Computed values

r²SCAN run on Cu(Mn) Σ11 (332)/[1-10] symmetric tilt grain boundary, fcc Cu host with Mn at the boundary, replacing copper 3.3 Å from the grain-boundary plane, one solute atom for every 1.20 nm² (remark: this method missed its lab check) finished: energy of the segregated solute minus that of the solute on a substitutional site in bulk Cu = -0.03 eV